Computed values

formula	space group	case	method	largest spin moment on one atom [μB]
TiZrSe2Te2	-	point defect Sc_Zr in a sheet, 1 in every 12 substituted	BEEF-vdW	0.092
FeBaTeO6	P312, #149	(11-20)-oriented surface, t_film = 7.6 Å	r2SCAN+rVV10	3.975